DFT results

SrZrPt2Zn2 (space group P-3m1) was studied in GAM, where its DOS near E_F (about ±0.2 eV) equals 0.845 states/eV per atom.

PdTa2 (space group P4/nmm, #129) was studied in PBEsol, where its DOS near E_F (about ±0.2 eV) equals 0.806 states/eV per atom, its polycrystalline shear modulus in the Voigt-Reuss-Hill approximation equals 74.98 GPa, its modulus of elasticity (Hill average) equals 201.7 GPa, its elastic constant C11 equals 282.3 GPa, its elastic constant C12 equals 196.6 GPa and its elastic constant C13 equals 176.8 GPa.

Within WC, W5Ta2Ti (space group I4/mmm, #139) is found to have a DOS near E_F (about ±0.2 eV) of 0.820 states/eV per atom.

Au2Na3I (space group P4/mmm, #123) was studied in PBEsol, where its DOS near E_F (about ±0.2 eV) equals 0.147 states/eV per atom, its polycrystalline shear modulus in the Voigt-Reuss-Hill approximation equals 11.50 GPa, its modulus of elasticity (Hill average) equals 29.83 GPa, its elastic constant C11 equals 45.10 GPa, its elastic constant C12 equals 20.51 GPa and its elastic constant C13 equals 12.33 GPa.

Cr2SrC2 (space group I4/mmm, #139) was studied in optB88-vdW, where its DOS near E_F (about ±0.2 eV) equals 0.831 states/eV per atom, its spin polarisation in the vicinity of the Fermi level equals -6.34 % and its max. atomic spin moment m_s equals 0.339 μB.

TiW3N4 (space group P3m1, #156) was studied in r2SCAN, where its DOS near E_F (about ±0.2 eV) equals 0.462 states/eV per atom.

Experimentally, unstrained MnNi3 (Pm-3m) has an ordered moment of 3.18 μB (powder, for Mn, ordered, W = 0.905, neutron diffraction). Within TPSS, L12 MnNi3 (space group Pm-3m) (+2% uniaxial strain along [110], other dimensions held) is found to have a DOS near E_F (about ±0.2 eV) of 0.821 states/eV per atom, an average Fermi velocity of 3.065 10⁵ m/s, a spin polarisation in the vicinity of the Fermi level of 0.09 % and a max. atomic spin moment m_s of 3.379 μB.

Within WC, NiV3Hf2 (space group R-3m, #166) (constrained to the Ta2V3Ni lattice) is found to have a DOS near E_F (about ±0.2 eV) of 0.946 states/eV per atom.

Nb4B2SnSb (space group P-6m2, #187) was studied in WC, where its DOS near E_F (about ±0.2 eV) equals 0.336 states/eV per atom.

GaMgBa (space group P4/nmm, #129) (constrained to the BaMgSi lattice) was studied in vdW-DF3-opt1, where its DOS near E_F (about ±0.2 eV) equals 0.757 states/eV per atom.

Within sX-LDA, SnSi3CGe3 (space group P3m1, #156) is found to have a DOS near E_F (about ±0.2 eV) of 0.034 states/eV per atom.

Within PBEsol, Zr3CN2 (space group Cm) is found to have a DOS near E_F (about ±0.2 eV) of 0.540 states/eV per atom, a polycrystalline shear modulus in the Voigt-Reuss-Hill approximation of 91.96 GPa, a modulus of elasticity (Hill average) of 242.6 GPa, an unscreened plasma energy averaged over polarisation directions of 3.394 eV, a bulk resistivity × MFP, directional mean of 15.07 10⁻¹⁶ Ω m² and a Voigt-Reuss-Hill Poisson ratio ν_VRH of 0.319.